First-principles data

P-6m2 MoP(0001) on P63/mmc CaIn2P2(0001) was studied in r2SCAN+rVV10, where its minimum interfacial distance equals 2.66 angstrom and its interfacial dipole equals -0.174 eV. a film of hexagonal WSe2(0001) on cubic BN(110) was studied in r2SCAN+rVV10, where its work of separation equals 0.341 J/m2, its minimum interfacial distance equals 3.27 angstrom and its interfacial dipole equals 0.0914 eV. a film of hexagonal Ti2AlC(0001) on orthorhombic BaTiO3(100) was studied in r2SCAN+rVV10 (remark: this method failed a lab check: work of separation), where its work of separation equals 3.15 J/m2. Within HSE06+SOC, the InP/In0.5Ga0.5As0.9375P0.0625 heterojunction, pseudomorphic on In0.375Ga0.625As(110) is found to have a band offset CBM(In0.5Ga0.5As0.9375P0.0625) − CBM(InP) of -0.242 eV, a band offset VBM(InP) − VBM(In0.5Ga0.5As0.9375P0.0625) of -0.394 eV, a calculated bandgap of InP of 1.42 eV and a calculated bandgap of In0.5Ga0.5As0.9375P0.0625 of 0.787 eV. ZrMgO3 in R-3, rhombohedral was studied in DFT-r2SCAN, where its bulk elastic modulus equals 156 GPa. Within r2SCAN+rVV10 with HSE06 band edges, the cubic SiC2N4(100)/cubic YNiSb(110) heterojunction, lattice match 2 is found to have a band offset VBM(SiC2N4) − VBM(YNiSb) of -3.01 eV and a band offset CBM(SiC2N4) − CBM(YNiSb) of 2.15 eV. amorphous Al0.8B0.2O0.33N0.78 on GaN was studied in dielectric-dependent PBE0 (remark: a learned potential made the glass), where its calculated dielectric film band gap (Eg) equals 4.78 eV. Fm-3m NaI(100) on F-43m AlAs(100) was studied in r2SCAN+rVV10, where its work of separation equals 0.315 J/m2, its minimum interfacial distance equals 2.69 angstrom and its interfacial dipole equals -0.475 eV.